Computed values

IrIn₂MgO₆ (space group R3); r2SCAN meta-GGA; O 2p PDOS per atom integrated over occupied states: 5.0; O 2p-band center vs. VBM (occupied states): -4.04 eV
MgAg4Au2 (space group P1); r2SCAN meta-GGA; Ag 4d PDOS per atom integrated over occupied states: 9.9; band center ε_4d − E_F of occupied Ag states: -4.89 eV; Au 5d PDOS per atom integrated over occupied states: 9.8; band center ε_5d − E_F of occupied Au states: -4.52 eV
Pb₃Rb₂Br₈ (space group C2/m); r2SCAN+rVV10; Rb 4p PDOS per atom integrated over occupied states: 6.0; Rb 4p-band center vs. VBM (occupied states): -9.39 eV; Pb 6s PDOS per atom integrated over occupied states: 2.0; Pb 6s-band center vs. VBM (occupied states): -6.16 eV; Pb 6p PDOS per atom integrated over occupied states: 1.4; Br 4p PDOS per atom integrated over occupied states: 5.5
Ti₄OS₈Cl₆ (space group C2/c); r2SCAN+rVV10; Ti 3d PDOS per atom integrated over occupied states: 2.4; Ti 3d-band center vs. VBM (occupied states): -2.35 eV; O 2p PDOS per atom integrated over occupied states: 4.9; O 2p-band center vs. VBM (occupied states): -4.92 eV; S 3p PDOS per atom integrated over occupied states: 4.1; S 3p-band center vs. VBM (occupied states): -2.73 eV
SnBi₆Se₁₀ (space group R3̄m); r2SCAN+rVV10; Bi 6s PDOS per atom integrated over occupied states: 2.0; Bi 6s-band center vs. VBM (occupied states): -10.55 eV; Bi 6p PDOS per atom integrated over occupied states: 2.3; Sn 5s PDOS per atom integrated over occupied states: 1.9; Sn 5s-band center vs. VBM (occupied states): -5.58 eV; Sn 5p PDOS per atom integrated over occupied states: 1.7
C₉H₁₃N₃O₃ (space group P1̄); r2SCAN+rVV10; C 2p PDOS per atom integrated over occupied states: 2.6; C 2p-band center vs. VBM (occupied states): -5.57 eV; H 1s PDOS per atom integrated over occupied states: 0.7; H 1s-band center vs. VBM (occupied states): -5.67 eV; O 2p PDOS per atom integrated over occupied states: 4.6; O 2p-band center vs. VBM (occupied states): -4.01 eV
C₆H₁₈I₆N₂Pb (space group P2₁/c); r2SCAN+rVV10; Pb 6p PDOS per atom integrated over occupied states: 1.6; Pb 6p-band center vs. VBM (occupied states): -3.19 eV; C 2p PDOS per atom integrated over occupied states: 3.0; C 2p-band center vs. VBM (occupied states): -5.51 eV; I 5p PDOS per atom integrated over occupied states: 5.3; I 5p-band center vs. VBM (occupied states): -1.30 eV
NaRbCsI₃ (space group P2₁/m); r2SCAN+rVV10; Cs 5p PDOS per atom integrated over occupied states: 6.0; Cs 5p-band center vs. VBM (occupied states): -7.21 eV; Rb 4p PDOS per atom integrated over occupied states: 6.0; Rb 4p-band center vs. VBM (occupied states): -9.69 eV; I 5p PDOS per atom integrated over occupied states: 5.7; I 5p-band center vs. VBM (occupied states): -0.81 eV
C₅H₄CuN₂O₄ (space group P2₁/c); r2SCAN+rVV10; Cu 3d PDOS per atom integrated over occupied states: 9.2; Cu 3d-band center vs. VBM (occupied states): -2.42 eV; C 2p PDOS per atom integrated over occupied states: 2.3; C 2p-band center vs. VBM (occupied states): -6.21 eV; O 2p PDOS per atom integrated over occupied states: 4.7; O 2p-band center vs. VBM (occupied states): -4.84 eV
Al₁₂AgY₄ (space group Im3̄m); r2SCAN meta-GGA; Y 4d PDOS per atom integrated over occupied states: 2.5; band center ε_4d − E_F of occupied Y states: -2.46 eV; Ag 4d PDOS per atom integrated over occupied states: 9.7; band center ε_4d − E_F of occupied Ag states: -6.33 eV; Al 3p PDOS per atom integrated over occupied states: 2.1; band center ε_3p − E_F of occupied Al states: -3.41 eV
Np(SeO3)2 (space group P21/c); r2SCAN+U; Np 6d PDOS per atom integrated over occupied states: 1.4; Np 6d-band center vs. VBM (occupied states): -4.16 eV; Np 5f PDOS per atom integrated over occupied states: 3.6; Np 5f-band center vs. VBM (occupied states): -0.87 eV; Se 4p PDOS per atom integrated over occupied states: 2.1; Se 4p-band center vs. VBM (occupied states): -5.11 eV
In3BiTe (space group P21/m); r2SCAN+rVV10; In 5s PDOS per atom integrated over occupied states: 1.5; band center ε_5s − E_F of occupied In states: -4.46 eV; In 5p PDOS per atom integrated over occupied states: 1.5; Bi 6s PDOS per atom integrated over occupied states: 1.7; band center ε_6s − E_F of occupied Bi states: -10.69 eV; Bi 6p PDOS per atom integrated over occupied states: 3.2
Tl₂Se₃O₇ (space group P1̄); r2SCAN meta-GGA; Tl 6s PDOS per atom integrated over occupied states: 1.9; Tl 6s-band center vs. VBM (occupied states): -2.46 eV; Tl 6p PDOS per atom integrated over occupied states: 0.6; Tl 6p-band center vs. VBM (occupied states): -2.56 eV; Se 4p PDOS per atom integrated over occupied states: 2.1; Se 4p-band center vs. VBM (occupied states): -4.83 eV
BiFeO3 (space group C2/c); r2SCAN+U; Bi 6s PDOS per atom integrated over occupied states: 1.8; Bi 6s-band center vs. VBM (occupied states): -8.31 eV; Bi 6p PDOS per atom integrated over occupied states: 1.3; Bi 6p-band center vs. VBM (occupied states): -3.51 eV; Fe 3d PDOS per atom integrated over occupied states: 5.7; Fe 3d-band center vs. VBM (occupied states): -5.57 eV
PdCr3Te8 (space group R-3m); r2SCAN+rVV10; Te 5p PDOS per atom integrated over occupied states: 4.2; band center ε_5p − E_F of occupied Te states: -2.54 eV
CaCu3Sn4O12 (space group Im-3); r2SCAN meta-GGA; Cu 3d PDOS per atom integrated over occupied states: 9.2; Cu 3d-band center vs. VBM (occupied states): -2.04 eV; Sn 5s PDOS per atom integrated over occupied states: 0.6; Sn 5s-band center vs. VBM (occupied states): -7.39 eV; Sn 5p PDOS per atom integrated over occupied states: 0.9; Sn 5p-band center vs. VBM (occupied states): -4.82 eV
InAu₄Cu₄ (space group I4/m); r2SCAN meta-GGA; In 5p PDOS per atom integrated over occupied states: 2.5; band center ε_5p − E_F of occupied In states: -3.99 eV
Fe₂Sc₂Si₂C (space group C2/m); r2SCAN meta-GGA; C 2p PDOS per atom integrated over occupied states: 3.3; band center ε_2p − E_F of occupied C states: -4.24 eV
CeBaK₂S₄ (space group Imma); r2SCAN+rVV10; K 3p PDOS per atom integrated over occupied states: 6.0; K 3p-band center vs. VBM (occupied states): -12.80 eV; Ba 5p PDOS per atom integrated over occupied states: 6.0; Ba 5p-band center vs. VBM (occupied states): -11.41 eV; Ce 5d PDOS per atom integrated over occupied states: 2.1; Ce 4f PDOS per atom integrated over occupied states: 1.0
Zn₄Pt₅Nb (space group P4/mmm); r2SCAN meta-GGA; Nb 4d PDOS per atom integrated over occupied states: 4.2; band center ε_4d − E_F of occupied Nb states: -2.76 eV; Pt 5d PDOS per atom integrated over occupied states: 9.2; band center ε_5d − E_F of occupied Pt states: -3.63 eV; Zn 3d PDOS per atom integrated over occupied states: 10; band center ε_3d − E_F of occupied Zn states: -7.48 eV
In₃IrLa (space group Pnma); r2SCAN meta-GGA; In 5s PDOS per atom integrated over occupied states: 1.1; band center ε_5s − E_F of occupied In states: -5.78 eV; In 5p PDOS per atom integrated over occupied states: 2.0; band center ε_5p − E_F of occupied In states: -3.02 eV
ScAgCs₂Cl₆ (space group Fm3̄m); r2SCAN+rVV10; Cs 5p PDOS per atom integrated over occupied states: 6.0; Cs 5p-band center vs. VBM (occupied states): -6.63 eV; Ag 4d PDOS per atom integrated over occupied states: 9.9; Ag 4d-band center vs. VBM (occupied states): -1.50 eV; Sc 3d PDOS per atom integrated over occupied states: 1.5; Cl 3p PDOS per atom integrated over occupied states: 5.6
C₁₉H₁₃BrO (space group P1̄); r2SCAN+rVV10; Br 4p PDOS per atom integrated over occupied states: 5.0; Br 4p-band center vs. VBM (occupied states): -2.57 eV
Cr₃KF₉ (space group Amm2); r2SCAN+U; K 3p PDOS per atom integrated over occupied states: 6.0; band center ε_3p − E_F of occupied K states: -15.37 eV; Cr 3d PDOS per atom integrated over occupied states: 3.9; band center ε_3d − E_F of occupied Cr states: -4.34 eV; F 2p PDOS per atom integrated over occupied states: 5.7; band center ε_2p − E_F of occupied F states: -7.00 eV
Hf12ZrN7 (space group R-3); r2SCAN meta-GGA; Hf 5d PDOS per atom integrated over occupied states: 2.7; band center ε_5d − E_F of occupied Hf states: -2.54 eV; Zr 4d PDOS per atom integrated over occupied states: 2.5; band center ε_4d − E_F of occupied Zr states: -4.06 eV; N 2p PDOS per atom integrated over occupied states: 4.1; band center ε_2p − E_F of occupied N states: -5.52 eV
AgNi₄La₂As₃ (space group P4̄m2); r2SCAN meta-GGA; Ag 4d PDOS per atom integrated over occupied states: 9.8; band center ε_4d − E_F of occupied Ag states: -5.49 eV; As 4s PDOS per atom integrated over occupied states: 1.6; band center ε_4s − E_F of occupied As states: -11.70 eV; As 4p PDOS per atom integrated over occupied states: 3.8; band center ε_4p − E_F of occupied As states: -3.95 eV
Ga4SnS7 (space group Pmn21); r2SCAN meta-GGA; Ga 4s PDOS per atom integrated over occupied states: 1.0; Ga 4s-band center vs. VBM (occupied states): -7.42 eV; Ga 4p PDOS per atom integrated over occupied states: 1.7; Sn 5s PDOS per atom integrated over occupied states: 1.9; Sn 5s-band center vs. VBM (occupied states): -4.80 eV; Sn 5p PDOS per atom integrated over occupied states: 1.5
FeB₄ (space group P6₃/mmc); r2SCAN meta-GGA; Fe 3d PDOS per atom integrated over occupied states: 6.8; band center ε_3d − E_F of occupied Fe states: -2.83 eV; B 2p PDOS per atom integrated over occupied states: 2.4; band center ε_2p − E_F of occupied B states: -6.59 eV
BaPtZn2Ge (space group I4mm); r2SCAN meta-GGA; Ge 4s PDOS per atom integrated over occupied states: 1.7; band center ε_4s − E_F of occupied Ge states: -8.35 eV; Ge 4p PDOS per atom integrated over occupied states: 3.8; band center ε_4p − E_F of occupied Ge states: -2.54 eV
ZnK₃CsSb₂ (space group P6₃/mmc); r2SCAN+rVV10; Cs 5p PDOS per atom integrated over occupied states: 6.0; Cs 5p-band center vs. VBM (occupied states): -9.48 eV; K 3p PDOS per atom integrated over occupied states: 6.0; K 3p-band center vs. VBM (occupied states): -14.61 eV; Zn 3d PDOS per atom integrated over occupied states: 10; Zn 3d-band center vs. VBM (occupied states): -6.88 eV
InRh₄Ca (space group F4̄3m); r2SCAN meta-GGA; Rh 4d PDOS per atom integrated over occupied states: 8.4; band center ε_4d − E_F of occupied Rh states: -2.42 eV; In 5s PDOS per atom integrated over occupied states: 1.2; band center ε_5s − E_F of occupied In states: -6.42 eV; In 5p PDOS per atom integrated over occupied states: 2.1; band center ε_5p − E_F of occupied In states: -3.22 eV
RuCo₂Cr (space group P4/mmm); r2SCAN meta-GGA; Cr 3d PDOS per atom integrated over occupied states: 5.0; band center ε_3d − E_F of occupied Cr states: -2.51 eV; Co 3d PDOS per atom integrated over occupied states: 7.7; band center ε_3d − E_F of occupied Co states: -2.64 eV; Ru 4d PDOS per atom integrated over occupied states: 7.4; band center ε_4d − E_F of occupied Ru states: -3.15 eV